- polar o-Hf0.5Zr0.5O2 co-doped on the cation sublattice with Gd (6.25%) and Ta (6.25%), zero stress, one Hf14Zr14Gd2Ta2O64 special quasirandom structure (SQS): r2SCAN+rVV10 effective coordination of Gd atoms 6.8, average first-shell bond length of Gd 2.288 Å, effective coordination of Hf atoms 6.7, average first-shell bond length of Hf 2.133 Å, effective coordination of Zr atoms 6.7, average first-shell bond length of Zr 2.146 Å
- amorphous SiO2 with 4.1 OH per nm², reaction O-H* + MoO2Cl2 → O-MoO2Cl* + HCl at a full inhibitor layer of butanoic acid (bound by nPrCOOH + OH* → C4H7O2* + H2O; 3.4 per nm²), 1.45 nm² cell: HSE06-D3(BJ)//r2SCAN+rVV10 (remark: not checked against measurements; one patch of a glass that a learned potential made; the separated products may be too high; the slab has a lower form) net reaction energy with reactants and products at infinite separation 0.66 eV
- Cu (space group Fm-3m), Cl-N pair (Cl on Cu's site and interstitial N), 108-site supercell, 3.25 Å apart, sharing no host neighbours, N beside 6 Cu: PBEsol on rescaled r2SCAN geometries (remark: not checked against measurements) binding energy Eb (positive values indicate an attractive interaction) 0.273 eV
- pristine (-111) facet of m-HfO2, C atom (in C5HF6O2; bonded to 3 F and C; C-F 1.34 to 1.35 Å, C-C 1.55 Å) of reacted hexafluoroacetylacetone (enol) (split into C5HF6O2 (on Hf) and H (on O)), adsorption density 0.76 nm⁻²: r2SCAN+rVV10 (remark: other products may be lower) Δz above the uppermost heavy atom of the adsorbate-free surface 2.6 Å
- zinc blende AlN with Zr on 18.8% of the cation sites and compensating vacancies on 6.25% of the cation sites, stress-free, one quasi-random Al36Zr9N48 cell: r2SCAN (remark: not checked against measurements) lattice parameter a 4.479 Å
- wurtzite-type Zn0.67Mg0.33O containing Ti at 2.08% of cation sites and charge-balancing cation vacancies at 2.08% of cation sites, zero stress, one Zn30Mg16TiO48 special quasirandom structure (SQS): r2SCAN+rVV10 mean Born effective charge of Zn, ⊥ c 2.02 e, mean transverse (Born) effective charge Z*T of Zn for displacement and polarization along c 2.06 e, mean Born effective charge of Mg, ⊥ c 1.90 e, mean transverse (Born) effective charge Z*T of Mg for displacement and polarization along c 1.98 e, mean Born effective charge of Ti, ⊥ c 3.49 e, mean transverse (Born) effective charge Z*T of Ti for displacement and polarization along c 3.94 e
- Zr5Pt3 (space group P63/mcm), r2SCAN structure: PBEsol + Boltzmann transport with a constant mean free path (remark: the same calculation in r2SCAN missed its lab check; may not be converged; so anisotropic that a polycrystal's value can lie far from the mean) nH(295 K) from the magnitude of the mean Hall coefficient 2.73 ×10²² cm⁻³, Hall mobility μH at 295 K per nanometer of mean free path 1.45 cm2/V·s
- gaseous Ru(CO)2, name: dicarbonylruthenium: ωB97M-V without VV10//ωB97X-D3(BJ) (remark: not checked against measurements) average static electronic dipole polarizability 10.3 Å^3
- amorphous InGaZnO4 generated with a cooling rate of 3 K/ps, O atom (bonded to 1 In, 1 Ga and 1 Zn; 2.78 Å from the defect) at an O vacancy (charge +2; the missing O was bonded to 2 In, 1 Ga and 1 Zn; nearest metals Zn at 2.0 Å, In at 2.4 Å, Ga at 2.6 Å, In at 2.8 Å and Zn at 3.2 Å): LAK on r2SCAN geometries (remark: such values missed their lab check; a learned potential made the glass) electric quadrupole coupling constant C_Q of the O-17 nucleus 3.78 MHz
- Ru(EtCp)2 adsorbed on Ru(0001) precovered with 5.0 O per nm², lateral cell area: 1.59 nm²: rev-vdW-DF2 (remark: this method missed its lab check on clean surfaces) adsorbate binding energy (negative = attractive) -1.45 eV, change in adsorption energy relative to the clean surface (positive = weaker binding) 0.01 eV
- splitting of CH3NH* into co-products CH3* and NH* on the (321) face of molybdenum: r2SCAN+rVV10//rev-vdW-DF2 (remark: the same calculation in rev-vdW-DF2 missed its lab check) activation barrier relative to the adsorbed reactant 1.61 eV
- SiCl2N(CH3)2_ads → SiClN(CH3)2_ads + Cl_ads on silicon-terminated Mo3Si(110): r2SCAN+rVV10//rev-vdW-DF2 (remark: the same calculation in rev-vdW-DF2 missed its lab check) activation barrier relative to the adsorbed reactant 0.49 eV
- AlH(N(CH3)2)2 adsorbed on Al-terminated Al3Ta(110): rev-vdW-DF2 ΔE_ZPE,ads 0.06 eV, sum of net atomic Bader charges over the adsorbate -0.86 e, work-function difference between the surface with and without the adsorbate, one adsorbate per 1.4 nm² -0.75 eV, wavenumber of the stiffest harmonic adsorbate mode 3018 cm-1
- amorphous indium gallium oxide with an atomic In:Ga ratio of 3:1, O atom (neighbours In at 2.07 Å (which has 6 O), In at 2.15 Å (6 O), In at 2.26 Å (6 O)), defect-free, melt-quenched sample 2, broadened by 1 eV, energy scale aligned to the experimental peak of ZnO: r2SCAN with a full core hole (remark: such values missed their lab check; a learned potential made the glass) leading-edge position of the O K-edge XAS at σ_abs = 0.25 Mb 531.11 eV, normalized first moment of the O K-edge XAS spectrum over 528–548 eV 538.02 eV, X-ray absorption peak energy Ep (O K edge, 1st of 3 peaks) 533.0 eV, O K-edge XAS peak position (peak 2 of 3) 537.6 eV, O K-edge photoabsorption peak location (no. 3 of 3) 544.4 eV
- the gas-phase dissociative electron attachment e⁻ + CH2FCN → CH2F + CN⁻, parent molecule: fluoroacetonitrile: r2SCAN-D4//ωB97X-D3(BJ) (remark: not checked against measurements) thermodynamic threshold (T = 0 K) 0.98 eV
- bare (110) face of tungsten, reaction Hf(NMe2)4 → C8H23HfN4* + H* (by C-H scission; Hf(NMe2)4 = tetrakis(dimethylamido)hafnium) at a full inhibitor layer of pyrrole (bound by pyrrole → C4H4N* + ½ H2; 4.7 per nm²), slab cell with a surface area of 1.48 nm²: rev-vdW-DF2//r2SCAN+rVV10 (remark: not checked against measurements; an unconfirmed saddle) transition-state energy relative to the separated reactants 1.12 eV, activation barrier from the adsorbed state 2.03 eV, change in transition-state energy on inhibition, inhibited minus uninhibited, most favourable site on each surface 4.16 eV
- an isolated pair of neutral C and Re atoms, lowest electronic state found, the interaction energy over the bare nuclei's repulsion: scalar-relativistic r2SCAN (remark: not checked against measurements) φ(r = 0.2 Å) 0.220, φ(r = 0.25 Å) 0.168, φ(r = 0.3 Å) 0.131, φ(r = 0.35 Å) 0.103, φ(r = 0.4 Å) 0.0817, φ(r = 0.45 Å) 0.0652
- amorphous indium gallium oxide with an atomic In:Ga ratio of 1:2, O atom (bonded to 2 In and 2 Ga; 2.97 Å from the defect) at an O vacancy holding two H (charge +2; as one H on metal and a hydroxyl; the missing O was bonded to 4 Ga; nearest metals Ga at 1.8 Å, Ga at 2.0 Å, Ga at 2.2 Å, Ga at 2.2 Å and Ga at 3.3 Å): HSE06 on r2SCAN geometries (remark: such values missed their lab check; a learned potential made the glass) electric quadrupole coupling constant C_Q of the O-17 nucleus -1.79 MHz
- the reaction AlH2(Me-amd)* → AlH2* + Me-amd* on Ni(111), Me-amd: N,N'-dimethylacetamidinate: r2SCAN+rVV10//rev-vdW-DF2 (remark: the same calculation in rev-vdW-DF2 missed its lab check; a reactant or product has no intact minimum; further bonds break past the saddle) activation barrier relative to the adsorbed reactant 0.95 eV, transition-state energy relative to the gas-phase reactant -1.48 eV
- gaseous AsHBr2⁺, doublet, cation of: dibromoarsine: ωB97X-D3(BJ) R_As–H 1.511 Å, distance from the arsenic centre to a ligand bromine atom 2.218 Å, Br-As-Br bond angle 112 °, bromine–arsenic–hydrogen angle 107 °
- O-site N dopant in amorphous InGaZnO (In/Ga/Zn = 4/1/1), first shell of the O site before the defect is introduced: Ga at 1.98 Å, In at 2.11, 2.23 and 2.43 Å: HISS (remark: a learned potential made the glass; not checked against measurements, and a related check on crystals missed; a single hole may be bound too weakly; one site in one model) donor ionization energy (+/0) 1.05 eV, charge-state transition level (0/−) under the CBM 0.86 eV, charge-state transition level (+/0) referenced to the VBM 2.21 eV, acceptor ionization energy (0/−) 2.39 eV
- Ca and Si co-doped wurtzite AlN (8.33% and 8.33% of cation sites, respectively), film orientation (0001), +2% biaxial strain, Al40Ca4Si4N48 simulation cell, one quasi-random structure: r2SCAN+rVV10 (remark: this method missed its lab check) kt2 (electromechanical coupling) 12.3 %
- silicon-I, hydrogen interstitial defect neighboring tin at a substitutional site, charge 0, spin 1/2, about C3v symmetry, nucleus: Si with 1 H at 1.56 Å, 3 Si at 2.34 to 2.35 Å and 1 Sn at 2.83 Å, 2.83 Å from the atom with the most spin: DD-PBE0 on HSE06 geometries (remark: this charge is never the stable one; sensitive to the k-mesh) local spin population from Voronoi analysis 0.068 electrons
- clean α-Al2O3(0001), A = 1.37 nm² per surface cell: HSE06//r2SCAN+rVV10 highest occupied energy level of the slab with respect to vacuum -7.37 eV, LUMO energy of the slab with respect to the vacuum level -1.19 eV